Relaxed structures from a DFT study of these cases:
- interstitial Ar in TaN (P-6m2); Ar takes a site of N and pushes that atom out
- a neutral N vacancy in TaN (P-6m2)
- Ar trapped at a vacancy of N in TaN (P-6m2)
- a neutral Ta vacancy in TaN (P-6m2)
- Ar trapped at a vacancy of Ta in TaN (P-6m2)
- Ar migration by the interstitial mechanism in TaN (P-6m2); at rest Ar takes a site of N and pushes that atom out

They can include metastable forms, forms that only their symmetry keeps from distorting, and reference structures, such as a clean host or a free molecule. Many lattices were held, and may come from another functional. Learned potentials proposed many of the starting structures, and made any amorphous part.

A supercell (1 Ar, 64 N and 64 Ta atoms), relaxed in r2SCAN:
129
Lattice="0 0 -11.5559 5.8809 -10.1861 0 -5.8809 -10.1861 0" pbc="T T T"
Ta 0 -15.192 -11.539
N 0 -17.097 -11.371
N -2.953 -13.566 -10.109
N 0 -13.562 -10.104
N 2.952 -13.566 -10.109
N -4.422 -11.055 -10.111
N 4.422 -11.055 -10.111
N -1.473 -11.027 -10.109
N 1.473 -11.027 -10.109
N -2.926 -8.475 -10.103
N 0 -8.489 -10.105
N 2.926 -8.474 -10.103
N -1.443 -5.93 -10.109
N 1.443 -5.93 -10.109
N 0 -3.4 -10.113
Ar 0 -18.852 -9.972
N -1.608 -16.047 -10.001
N 1.608 -16.047 -10.001
Ta 0 -15.271 -8.664
Ta -1.47 -12.722 -8.664
Ta 1.47 -12.722 -8.664
Ta -2.934 -10.186 -8.666
Ta 0 -10.185 -8.666
Ta 2.934 -10.186 -8.666
Ta -1.448 -7.635 -8.663
Ta 1.448 -7.635 -8.663
Ta 0 -5.089 -8.664
Ta -1.476 -2.565 -8.663
Ta 1.477 -2.565 -8.663
Ta -4.308 -7.564 -8.597
Ta 4.308 -7.564 -8.597
Ta -2.905 -5.059 -8.646
Ta 2.905 -5.059 -8.646
Ta 0 -0.173 -8.539
N 0 -18.677 -7.196
N -1.487 -16.11 -7.206
N 1.488 -16.11 -7.206
N -2.939 -13.572 -7.212
N 0 -13.581 -7.227
N 2.939 -13.572 -7.212
N -4.389 -11.061 -7.197
N 4.389 -11.061 -7.197
N -1.471 -11.032 -7.229
N 1.471 -11.032 -7.229
N -2.919 -8.485 -7.214
N 0 -8.488 -7.223
N 2.92 -8.485 -7.214
N -1.458 -5.942 -7.211
N 1.458 -5.942 -7.211
N 0 -3.403 -7.212
Ta 0 -15.275 -5.772
Ta -1.468 -12.733 -5.779
Ta 1.468 -12.733 -5.779
Ta -2.932 -10.191 -5.776
Ta 0 -10.188 -5.783
Ta 2.932 -10.191 -5.776
Ta -4.41 -7.642 -5.77
Ta -1.464 -7.639 -5.779
Ta 1.465 -7.639 -5.779
Ta 4.41 -7.642 -5.77
Ta -2.936 -5.09 -5.771
Ta 0 -5.095 -5.777
Ta 2.936 -5.09 -5.771
Ta -1.474 -2.555 -5.771
Ta 1.474 -2.555 -5.771
Ta 0 -0.004 -5.761
N 0 -18.68 -4.348
N -1.47 -16.126 -4.338
N 1.471 -16.126 -4.338
N -2.937 -13.58 -4.338
N 0 -13.583 -4.335
N 2.937 -13.58 -4.338
N -4.398 -11.046 -4.344
N -1.466 -11.039 -4.341
N 1.466 -11.039 -4.342
N 4.398 -11.046 -4.344
N -2.931 -8.496 -4.346
N 0 -8.493 -4.344
N 2.931 -8.496 -4.346
N -1.465 -5.944 -4.34
N 1.466 -5.944 -4.34
N 0 -3.399 -4.338
Ta 0 -15.279 -2.89
Ta -1.468 -12.733 -2.895
Ta 1.468 -12.733 -2.895
Ta -2.927 -10.197 -2.909
Ta 0 -10.191 -2.899
Ta 2.927 -10.197 -2.909
Ta -4.407 -7.653 -2.915
Ta 4.407 -7.653 -2.915
Ta -1.457 -7.642 -2.909
Ta 1.457 -7.642 -2.909
Ta -2.928 -5.088 -2.903
Ta 0 -5.091 -2.896
Ta 2.928 -5.088 -2.904
Ta -1.472 -2.555 -2.898
Ta 1.472 -2.555 -2.898
Ta 0 -0.021 -2.93
N 0 -18.784 -1.572
N -1.548 -16.092 -1.519
N 1.548 -16.092 -1.519
N 0 -13.561 -1.458
N -4.396 -11.06 -1.47
N 4.396 -11.06 -1.47
N -2.883 -8.52 -1.506
N 0 -8.493 -1.464
N 2.883 -8.52 -1.506
N -1.453 -5.935 -1.457
N 1.453 -5.935 -1.457
N 0 -3.397 -1.453
N -2.945 -13.578 -1.449
N 2.945 -13.578 -1.449
N -1.467 -11.036 -1.449
N 1.467 -11.036 -1.449
Ta -4.179 -7.613 -0.106
Ta 4.179 -7.613 -0.106
Ta 0 -0.108 -0.107
Ta -1.477 -12.716 -0.003
Ta 1.477 -12.716 -0.003
Ta -2.932 -10.2 -0.006
Ta 0 -10.189 -0.005
Ta 2.932 -10.2 -0.006
Ta -1.414 -7.628 -0.01
Ta 1.414 -7.628 -0.01
Ta -2.911 -5.067 0
Ta 0 -5.08 -0.005
Ta 2.911 -5.067 0
Ta -1.471 -2.556 -0.006
Ta 1.471 -2.556 -0.006

A supercell (1 Ar, 64 N and 64 Ta atoms), relaxed in r2SCAN:
129
Lattice="0 0 -11.5559 5.8809 -10.1861 0 -5.8809 -10.1861 0" pbc="T T T"
Ta -0.037 -15.222 -11.55
Ta -1.438 -12.793 -11.55
Ta 1.47 -12.734 -11.551
Ta 0.068 -10.185 -11.55
Ta 2.872 -10.186 -11.55
Ta -2.905 -5.037 -11.55
Ta -1.503 -2.608 -11.55
Ta 1.468 -17.433 -11.508
Ta -2.595 -10.384 -11.507
Ta 5.537 -10.387 -11.507
N -0.067 -18.636 -10.067
N -1.482 -16.122 -10.105
N -2.941 -13.596 -10.104
N 0 -13.583 -10.083
N 2.939 -13.583 -10.083
N -4.412 -11.115 -10.067
N 1.47 -11.038 -10.083
N -2.872 -8.452 -10.067
N 0.012 -8.483 -10.104
N 2.928 -8.483 -10.104
N -1.459 -5.937 -10.105
N 1.47 -5.943 -10.105
N 0 -3.411 -10.104
N 1.47 -16.041 -10.037
N -1.393 -11.081 -10.035
N 4.333 -11.081 -10.035
Ta 1.47 -17.822 -8.655
Ta -2.936 -10.19 -8.655
Ta 5.876 -10.19 -8.655
Ta -1.462 -7.637 -8.658
Ta 1.47 -7.635 -8.663
Ta 4.403 -7.636 -8.658
Ta 0.004 -5.097 -8.663
Ta 2.936 -5.097 -8.663
Ta 1.47 -2.556 -8.658
Ta -0.009 -15.269 -8.643
Ta -1.465 -12.747 -8.643
Ta 1.47 -12.734 -8.648
Ta 0.014 -10.185 -8.643
Ta 2.926 -10.185 -8.643
Ta -2.932 -5.083 -8.643
Ta -1.476 -2.561 -8.643
N 0.001 -18.677 -7.221
N -1.472 -16.127 -7.216
N 1.47 -16.128 -7.212
N -2.939 -13.585 -7.217
N 0.002 -13.582 -7.209
N 2.938 -13.582 -7.209
N -4.411 -11.035 -7.222
N -1.469 -11.037 -7.212
N 1.47 -11.039 -7.209
N 4.409 -11.037 -7.212
N -2.942 -8.491 -7.221
N 0.003 -8.49 -7.217
N 2.937 -8.49 -7.216
N -1.469 -5.941 -7.216
N 1.47 -5.943 -7.218
N -0.002 -3.399 -7.217
Ta -0.001 -15.281 -5.774
Ta -1.471 -12.734 -5.774
Ta 1.47 -12.734 -5.773
Ta -2.941 -10.187 -5.774
Ta 0 -10.187 -5.774
Ta 2.94 -10.187 -5.774
Ta -4.411 -7.641 -5.774
Ta -1.47 -7.641 -5.782
Ta 1.47 -7.64 -5.78
Ta 4.41 -7.64 -5.782
Ta -2.94 -5.095 -5.774
Ta 0 -5.094 -5.78
Ta 2.94 -5.094 -5.78
Ta -1.47 -2.548 -5.774
Ta 1.47 -2.548 -5.782
Ta 0 -0.001 -5.774
N -0.003 -18.675 -4.335
N -1.471 -16.121 -4.346
N 1.47 -16.125 -4.332
N -2.933 -13.588 -4.346
N 0.002 -13.582 -4.336
N 2.938 -13.582 -4.336
N -4.411 -11.039 -4.335
N -1.467 -11.039 -4.333
N 1.47 -11.039 -4.336
N 4.407 -11.039 -4.333
N -2.938 -8.489 -4.335
N 0.008 -8.494 -4.346
N 2.932 -8.494 -4.346
N -1.47 -5.935 -4.346
N 1.47 -5.943 -4.343
N -0.008 -3.402 -4.346
Ta 1.47 -17.809 -2.892
Ta -0.007 -15.267 -2.9
Ta -1.462 -12.746 -2.9
Ta 1.47 -12.734 -2.897
Ta -2.924 -10.197 -2.893
Ta 0.015 -10.188 -2.9
Ta 2.925 -10.188 -2.9
Ta 5.865 -10.197 -2.892
Ta -1.435 -7.621 -2.915
Ta 1.47 -7.635 -2.894
Ta 4.375 -7.621 -2.915
Ta -2.934 -5.081 -2.9
Ta 0.004 -5.097 -2.894
Ta 2.936 -5.097 -2.894
Ta -1.479 -2.561 -2.9
Ta 1.47 -2.588 -2.916
N -0.163 -18.581 -1.567
N -4.412 -11.226 -1.568
N -2.777 -8.396 -1.567
N 1.47 -16.059 -1.483
N 0.002 -13.582 -1.462
N 2.938 -13.582 -1.462
N -1.409 -11.072 -1.485
N 4.349 -11.072 -1.485
N 1.47 -11.039 -1.462
N -1.49 -16.116 -1.449
N -2.939 -13.605 -1.449
N 0.021 -8.481 -1.45
N 2.919 -8.481 -1.45
N -1.452 -5.931 -1.449
N 1.47 -5.943 -1.448
N -0.002 -3.42 -1.449
Ar -4.411 -9.341 -0.353
Ta -1.446 -7.628 -0.004
Ta 1.47 -7.631 0.001
Ta 4.386 -7.627 -0.004
Ta 0.009 -5.099 0.001
Ta 2.931 -5.099 0.001
Ta 1.47 -2.574 -0.004

A supercell (1 Ar, 64 N and 64 Ta atoms), relaxed in r2SCAN:
129
Lattice="0 0 -11.5559 5.8809 -10.1861 0 -5.8809 -10.1861 0" pbc="T T T"
Ta -0.002 -15.265 -11.552
Ta 2.927 -10.192 -11.552
Ta -1.397 -12.819 -11.499
Ta 1.513 -12.757 -11.545
Ta 0.114 -10.205 -11.499
Ar -4.041 -9.552 -11.07
N -0.067 -18.637 -10.086
N -1.468 -16.133 -10.111
N 1.478 -16.091 -10.107
N -2.929 -13.607 -10.106
N 0.036 -13.601 -10.078
N 2.955 -13.591 -10.102
N 1.505 -11.057 -10.077
N 4.381 -11.061 -10.106
N 0.03 -8.485 -10.105
N 2.946 -8.488 -10.111
N -1.438 -5.921 -10.109
N 1.479 -5.946 -10.112
N -0.002 -3.434 -10.11
N -1.392 -11.08 -10.039
N -4.534 -11.296 -9.917
N -2.773 -8.255 -9.916
Ta -2.932 -15.291 -8.663
Ta 0.004 -15.277 -8.657
Ta -1.451 -12.735 -8.654
Ta -2.913 -10.2 -8.699
Ta 0.013 -10.2 -8.653
Ta 2.941 -10.191 -8.656
Ta -4.394 -7.615 -8.664
Ta 1.486 -7.64 -8.663
Ta 4.407 -7.638 -8.664
Ta -2.927 -5.079 -8.659
Ta 0.011 -5.099 -8.661
Ta -1.476 -2.565 -8.658
Ta -0.014 -0.027 -8.663
Ta 1.483 -12.74 -8.648
Ta -1.42 -7.588 -8.628
Ta 1.451 -2.614 -8.629
N -0.005 -18.672 -7.234
N -1.467 -16.127 -7.218
N 1.474 -16.116 -7.224
N -2.93 -13.597 -7.204
N 0.005 -13.582 -7.211
N 2.94 -13.581 -7.214
N -4.425 -11.053 -7.237
N -1.464 -11.038 -7.236
N 1.473 -11.039 -7.21
N 4.401 -11.045 -7.223
N -2.932 -8.467 -7.237
N 0.019 -8.489 -7.204
N 2.941 -8.492 -7.218
N -1.464 -5.921 -7.204
N 1.479 -5.947 -7.214
N -0.015 -3.411 -7.204
Ta -2.952 -10.179 -5.861
Ta 1.463 -17.809 -5.808
Ta -0.003 -15.271 -5.78
Ta 2.94 -15.27 -5.779
Ta -1.476 -12.728 -5.777
Ta 1.465 -12.729 -5.772
Ta 4.403 -12.736 -5.779
Ta -0.006 -10.183 -5.777
Ta 2.932 -10.187 -5.78
Ta 5.864 -10.188 -5.808
Ta -1.46 -7.622 -5.787
Ta 1.472 -7.64 -5.774
Ta 4.405 -7.636 -5.784
Ta 0.003 -5.094 -5.772
Ta 2.942 -5.093 -5.774
Ta 1.46 -2.563 -5.787
N -0.024 -18.661 -4.359
N 1.463 -16.108 -4.352
N -4.499 -11.09 -4.419
N -1.49 -11.024 -4.359
N 4.389 -11.04 -4.353
N -2.937 -8.386 -4.42
N -1.475 -16.121 -4.337
N -2.945 -13.575 -4.335
N -0.006 -13.576 -4.331
N 2.94 -13.582 -4.335
N 1.462 -11.033 -4.331
N -0.007 -8.488 -4.334
N 2.932 -8.488 -4.337
N -1.466 -5.931 -4.334
N 1.471 -5.943 -4.33
N -0.008 -3.405 -4.334
Ta -3.116 -10.085 -3.173
Ta 1.435 -17.782 -2.934
Ta -2.942 -15.273 -2.889
Ta -0.006 -15.271 -2.9
Ta -1.448 -12.725 -2.878
Ta 1.488 -12.742 -2.889
Ta 0.006 -10.209 -2.878
Ta 2.931 -10.185 -2.9
Ta 5.825 -10.177 -2.933
Ta -1.48 -7.625 -2.909
Ta 1.465 -7.641 -2.889
Ta 4.394 -7.63 -2.897
Ta -2.93 -5.083 -2.9
Ta 0.005 -5.095 -2.89
Ta -1.474 -2.56 -2.9
Ta 1.453 -2.544 -2.909
N -4.508 -11.069 -1.561
N -2.96 -8.386 -1.561
N -0.029 -18.658 -1.453
N 1.468 -16.082 -1.472
N 2.961 -13.594 -1.452
N 4.369 -11.057 -1.472
N -1.474 -16.13 -1.446
N -2.917 -13.596 -1.446
N 0.045 -13.639 -1.444
N -0.944 -11.338 -1.364
N 1.543 -11.044 -1.445
N 0.025 -8.501 -1.447
N 2.941 -8.485 -1.447
N -1.458 -5.949 -1.449
N 1.472 -5.943 -1.448
N 0.013 -3.402 -1.449
Ta -2.502 -10.433 -0.881
Ta 1.474 -17.606 -0.041
Ta -4.386 -12.721 -0.001
Ta 5.69 -10.301 -0.04
Ta -1.466 -7.665 -0.001
Ta 1.476 -7.637 0
Ta 4.402 -7.635 -0.002
Ta -2.908 -5.075 -0.001
Ta 0.012 -5.099 -0.001
Ta 2.942 -5.098 0
Ta -1.469 -2.583 -0.001

A supercell (1 Ar, 64 N and 64 Ta atoms), relaxed in r2SCAN:
129
Lattice="0 0 -11.5559 5.8809 -10.1861 0 -5.8809 -10.1861 0" pbc="T T T"
N -0.052 -18.358 -10.051
N -1.494 -16.101 -10.104
N 1.484 -16.043 -10.075
N -2.928 -13.616 -10.104
N 0.002 -13.581 -10.095
N 2.932 -13.597 -10.099
N -4.161 -11.239 -10.052
N 4.088 -11.222 -10.086
N -1.389 -11.067 -10.076
N 1.453 -11.035 -10.099
N -2.896 -8.463 -10.089
N 0.012 -8.481 -10.11
N 2.945 -8.492 -10.109
N -1.458 -5.935 -10.109
N 1.466 -5.945 -10.11
N 0 -3.39 -10.109
Ta 5.764 -10.254 -9.904
Ta -1.477 -17.787 -8.653
Ta 1.461 -17.79 -8.659
Ta -0.006 -15.254 -8.656
Ta -4.38 -12.758 -8.654
Ta -1.451 -12.751 -8.656
Ta 4.367 -12.756 -8.651
Ta 1.452 -12.743 -8.66
Ta -2.913 -10.212 -8.659
Ta 0.008 -10.183 -8.657
Ta 2.897 -10.212 -8.651
Ta -1.464 -7.636 -8.665
Ta 1.464 -7.636 -8.667
Ta -2.934 -5.088 -8.657
Ta 0 -5.099 -8.667
Ta 2.933 -5.097 -8.664
N -0.003 -18.377 -7.218
N -1.484 -16.103 -7.217
N 1.48 -16.106 -7.22
N -2.925 -13.606 -7.217
N -0.001 -13.582 -7.218
N 2.921 -13.607 -7.216
N -4.153 -11.186 -7.218
N 4.132 -11.195 -7.204
N -1.445 -11.038 -7.22
N 1.438 -11.039 -7.216
Ta 5.866 -10.195 -7.186
N -2.947 -8.493 -7.227
N -0.001 -8.487 -7.22
N 2.938 -8.493 -7.219
N -1.469 -5.944 -7.22
N 1.465 -5.944 -7.219
N -0.005 -3.395 -7.219
Ta -1.466 -17.794 -5.779
Ta 1.46 -17.798 -5.779
Ta -0.002 -15.264 -5.779
Ta -4.381 -12.743 -5.779
Ta -1.458 -12.742 -5.779
Ta 1.45 -12.744 -5.779
Ta 4.374 -12.748 -5.779
Ta -2.92 -10.21 -5.779
Ta -0.006 -10.184 -5.779
Ta 2.907 -10.21 -5.779
Ta -1.47 -7.639 -5.779
Ta 1.464 -7.638 -5.779
Ta -2.941 -5.099 -5.779
Ta -0.002 -5.097 -5.779
Ta 2.936 -5.095 -5.779
N 4.132 -11.195 -4.353
Ta 5.866 -10.195 -4.372
N -0.003 -18.377 -4.339
N -1.484 -16.103 -4.34
N 1.48 -16.106 -4.338
N -2.925 -13.606 -4.34
N -0.001 -13.582 -4.34
N 2.921 -13.607 -4.341
N -4.153 -11.186 -4.339
N -1.445 -11.038 -4.337
N 1.437 -11.039 -4.341
N -2.947 -8.493 -4.33
N -0.002 -8.487 -4.338
N 2.938 -8.493 -4.339
N -1.469 -5.944 -4.338
N 1.465 -5.945 -4.339
N -0.005 -3.395 -4.339
Ta -1.477 -17.787 -2.904
Ta 1.46 -17.79 -2.898
Ta -0.006 -15.254 -2.902
Ta -4.38 -12.758 -2.904
Ta -1.451 -12.752 -2.902
Ta 4.367 -12.756 -2.907
Ta 1.452 -12.744 -2.897
Ta -2.913 -10.213 -2.898
Ta 0.008 -10.183 -2.9
Ta 2.897 -10.212 -2.907
Ta -1.464 -7.636 -2.892
Ta 1.464 -7.636 -2.891
Ta -2.934 -5.088 -2.9
Ta 0 -5.099 -2.891
Ta 2.933 -5.097 -2.893
Ta 5.763 -10.255 -1.654
N -0.052 -18.358 -1.506
N -1.494 -16.101 -1.454
N 1.484 -16.043 -1.482
N -2.928 -13.616 -1.454
N 0.002 -13.582 -1.463
N 2.932 -13.597 -1.459
N -4.162 -11.239 -1.506
N 4.088 -11.222 -1.471
N -1.389 -11.067 -1.481
N 1.453 -11.035 -1.458
N -2.895 -8.463 -1.468
N 0.012 -8.481 -1.448
N 2.944 -8.492 -1.449
N -1.458 -5.936 -1.449
N 1.466 -5.945 -1.448
N 0 -3.39 -1.448
Ta -1.464 -17.783 -0.001
Ta 1.482 -17.477 -0.001
Ta -0.024 -15.222 -0.001
Ta -1.432 -12.782 -0.001
Ta -4.369 -12.75 -0.001
Ta 1.461 -12.738 -0.001
Ta 4.386 -12.74 -0.001
Ta -2.634 -10.351 -0.001
Ta 0.068 -10.184 -0.001
Ta 2.925 -10.204 -0.001
Ar -4.682 -9.493 -0.002
Ta -1.449 -7.627 -0.001
Ta 1.477 -7.635 -0.001
Ta 0.008 -5.089 -0.001
Ta 2.934 -5.097 -0.001
Ta -2.904 -5.035 -0.001

A supercell (1 Ar, 63 N and 64 Ta atoms), relaxed in r2SCAN:
128
Lattice="0 0 -11.5559 5.8809 -10.1861 0 -5.8809 -10.1861 0" pbc="T T T"
Ta -1.455 -12.73 -11.553
Ta 1.454 -12.73 -11.553
Ta -2.93 -10.175 -11.553
Ta 0 -10.187 -11.554
Ta 2.929 -10.175 -11.553
Ta -1.475 -7.656 -11.553
Ta 1.475 -7.656 -11.553
Ta 2.938 -5.093 -11.555
Ta -4.319 -12.681 -11.475
Ta 4.319 -12.68 -11.474
Ta 0 -5.2 -11.474
N 0 -18.678 -10.118
N -1.473 -16.127 -10.118
N 1.473 -16.127 -10.118
N -2.923 -13.581 -10.095
N 0 -13.581 -10.111
N 2.922 -13.581 -10.095
N -4.401 -11.021 -10.096
N -1.466 -11.032 -10.107
N 1.465 -11.032 -10.107
N 4.4 -11.021 -10.095
N -2.94 -8.489 -10.111
N 0 -8.494 -10.107
N 2.939 -8.489 -10.111
N -1.479 -5.959 -10.095
N 1.478 -5.959 -10.096
N -0.001 -3.397 -10.095
Ta 0 -20.368 -8.662
Ta -2.936 -15.283 -8.662
Ta 0 -15.281 -8.668
Ta 2.935 -15.283 -8.661
Ta -1.466 -12.733 -8.662
Ta 1.465 -12.733 -8.662
Ta -2.937 -10.184 -8.662
Ta 0 -10.187 -8.665
Ta 2.936 -10.184 -8.662
Ta -4.412 -7.641 -8.668
Ta -1.472 -7.645 -8.662
Ta 1.471 -7.645 -8.662
Ta 4.411 -7.641 -8.668
Ta 0 -5.094 -8.651
Ta -1.471 -2.548 -8.651
Ta 1.47 -2.548 -8.651
N 0 -18.675 -7.223
N -1.469 -16.13 -7.223
N 1.469 -16.129 -7.223
N -2.936 -13.584 -7.223
N 0 -13.584 -7.223
N 2.935 -13.583 -7.223
N -4.41 -11.031 -7.223
N -1.469 -11.035 -7.223
N 1.469 -11.035 -7.223
N 4.409 -11.031 -7.223
N -2.942 -8.489 -7.223
N 0 -8.491 -7.223
N 2.941 -8.488 -7.223
N -1.474 -5.946 -7.223
N 1.473 -5.946 -7.223
N 0 -3.396 -7.223
Ta 0 -20.368 -5.784
Ta -2.936 -15.283 -5.784
Ta 0 -15.281 -5.777
Ta 2.935 -15.283 -5.784
Ta -1.466 -12.733 -5.783
Ta 1.465 -12.733 -5.783
Ta -2.937 -10.184 -5.783
Ta 0 -10.187 -5.78
Ta 2.937 -10.184 -5.783
Ta -4.411 -7.641 -5.777
Ta -1.472 -7.645 -5.783
Ta 1.471 -7.645 -5.783
Ta 4.411 -7.641 -5.777
Ta 0 -5.094 -5.794
Ta -1.471 -2.548 -5.794
Ta 1.47 -2.548 -5.794
N 2.922 -13.581 -4.35
N 0 -18.678 -4.327
N -1.473 -16.127 -4.327
N 1.473 -16.127 -4.327
N -2.923 -13.581 -4.35
N 0 -13.58 -4.334
N -4.401 -11.021 -4.349
N -1.465 -11.032 -4.338
N 1.465 -11.032 -4.338
N 4.4 -11.02 -4.35
N -2.939 -8.489 -4.334
N 0 -8.494 -4.338
N 2.939 -8.489 -4.335
N -1.479 -5.958 -4.35
N 1.478 -5.959 -4.35
N 0 -3.396 -4.349
Ta -4.319 -12.681 -2.97
Ta 4.319 -12.68 -2.971
Ta 0 -5.199 -2.972
Ta 0 -15.281 -2.889
Ta -1.455 -12.73 -2.892
Ta 1.454 -12.729 -2.892
Ta -2.93 -10.175 -2.892
Ta 0 -10.187 -2.891
Ta 2.929 -10.175 -2.892
Ta -1.475 -7.656 -2.892
Ta 1.475 -7.656 -2.892
Ta -4.411 -7.64 -2.889
Ta 4.411 -7.64 -2.889
Ta -2.938 -5.093 -2.89
Ta 2.938 -5.093 -2.891
Ta 0 -0.003 -2.89
N 0 -18.681 -1.445
N -1.476 -16.125 -1.445
N 1.476 -16.125 -1.445
N -2.941 -13.56 -1.444
N 0 -13.578 -1.445
N 2.941 -13.56 -1.444
N -4.393 -11.046 -1.445
N -1.462 -11.03 -1.445
N 1.461 -11.03 -1.445
N 4.392 -11.046 -1.445
N -2.937 -8.49 -1.445
N 0 -8.499 -1.445
N 2.937 -8.49 -1.445
N -1.452 -5.954 -1.445
N 1.452 -5.953 -1.445
Ar -0.001 -3.398 -1.444
Ta 0 -15.281 -0.001
Ta -4.411 -7.64 0
Ta 4.411 -7.64 -0.001
Ta -2.938 -5.093 0.001
Ta 0 -0.003 0.001

A supercell (1 Ar, 64 N and 63 Ta atoms), relaxed in r2SCAN:
128
Lattice="0 0 -11.5559 5.8809 -10.1861 0 -5.8809 -10.1861 0" pbc="T T T"
N -1.478 -16.118 -10.12
N 1.477 -16.118 -10.12
N -2.935 -13.594 -10.12
N -0.001 -13.582 -10.114
N 2.934 -13.594 -10.12
N -1.458 -11.034 -10.119
N 1.457 -11.034 -10.119
N -2.961 -8.5 -10.133
N -0.001 -8.488 -10.118
N 2.96 -8.5 -10.133
N -1.469 -5.943 -10.117
N 1.468 -5.943 -10.117
N -0.001 -3.372 -10.134
N -0.001 -18.5 -9.99
N -4.256 -11.125 -9.99
N 4.255 -11.125 -9.989
Ta -1.464 -17.805 -8.656
Ta 1.463 -17.805 -8.656
Ta -0.001 -15.269 -8.663
Ta -4.389 -12.738 -8.656
Ta -1.462 -12.738 -8.663
Ta 1.461 -12.738 -8.663
Ta 4.388 -12.738 -8.656
Ta -2.925 -10.204 -8.656
Ta -0.001 -10.184 -8.666
Ta 2.924 -10.204 -8.656
Ta -1.47 -7.64 -8.669
Ta 1.469 -7.64 -8.669
Ta -2.938 -5.095 -8.666
Ta 0 -5.094 -8.669
Ta 2.937 -5.095 -8.666
Ta -0.001 0 -8.706
N -0.001 -18.676 -7.224
N -1.471 -16.123 -7.217
N 1.47 -16.123 -7.217
N -2.936 -13.586 -7.217
N -0.001 -13.582 -7.22
N 2.935 -13.586 -7.217
N -4.412 -11.035 -7.224
N -1.465 -11.038 -7.216
N 1.464 -11.038 -7.216
N 4.411 -11.035 -7.224
N -2.936 -8.486 -7.217
N -0.001 -8.488 -7.224
N 2.935 -8.486 -7.217
N -1.469 -5.944 -7.225
N 1.468 -5.944 -7.225
N -0.001 -3.401 -7.217
Ta -0.001 -15.279 -5.778
Ta -1.47 -12.733 -5.778
Ta 1.469 -12.733 -5.778
Ta -2.941 -10.184 -5.778
Ta -0.001 -10.187 -5.778
Ta 2.94 -10.184 -5.778
Ta -4.409 -7.641 -5.778
Ta -1.471 -7.64 -5.778
Ta 1.47 -7.64 -5.778
Ta 4.408 -7.641 -5.778
Ta -2.941 -5.093 -5.778
Ta -0.001 -5.093 -5.778
Ta 2.94 -5.093 -5.778
Ta -1.469 -2.548 -5.778
Ta 1.468 -2.548 -5.778
Ta 0 -0.001 -5.778
N -0.001 -18.676 -4.333
N -1.471 -16.123 -4.34
N 1.47 -16.123 -4.34
N -2.936 -13.586 -4.34
N -0.001 -13.582 -4.337
N 2.935 -13.586 -4.34
N -4.412 -11.035 -4.332
N -1.465 -11.038 -4.34
N 1.464 -11.038 -4.34
N 4.411 -11.035 -4.332
N -2.936 -8.486 -4.339
N -0.001 -8.488 -4.332
N 2.935 -8.486 -4.339
N -1.469 -5.944 -4.332
N 1.468 -5.944 -4.332
N -0.001 -3.401 -4.34
Ta -1.464 -17.805 -2.9
Ta 1.463 -17.805 -2.9
Ta -0.001 -15.269 -2.894
Ta -4.389 -12.738 -2.9
Ta -1.462 -12.738 -2.894
Ta 1.461 -12.738 -2.894
Ta 4.388 -12.738 -2.9
Ta -2.926 -10.204 -2.9
Ta -0.001 -10.184 -2.89
Ta 2.924 -10.203 -2.9
Ta -1.47 -7.64 -2.887
Ta 1.469 -7.64 -2.887
Ta -2.938 -5.095 -2.89
Ta 0 -5.094 -2.887
Ta 2.937 -5.095 -2.89
Ta -0.001 0 -2.851
N -0.001 -18.501 -1.567
N -4.257 -11.125 -1.567
N 4.255 -11.125 -1.568
N -1.478 -16.119 -1.437
N 1.477 -16.119 -1.437
N -2.935 -13.594 -1.437
N -0.001 -13.582 -1.443
N 2.934 -13.594 -1.437
N -1.458 -11.034 -1.438
N 1.457 -11.034 -1.438
N -2.961 -8.5 -1.423
N -0.001 -8.488 -1.439
N 2.96 -8.5 -1.423
N -1.469 -5.943 -1.439
N 1.468 -5.943 -1.439
N -0.001 -3.372 -1.423
Ta -1.437 -17.79 0
Ta 1.436 -17.79 0
Ta -0.001 -15.273 0
Ta -4.363 -12.722 0
Ta -1.465 -12.736 0
Ta 1.464 -12.736 0
Ta 4.362 -12.722 0
Ta -2.927 -10.234 0
Ta -0.001 -10.185 0
Ta 2.926 -10.233 0
Ta -1.485 -7.649 0
Ta 1.484 -7.649 0
Ta -2.94 -5.094 0
Ta -0.001 -5.077 0
Ta 2.938 -5.094 0
Ar -0.002 -0.005 0
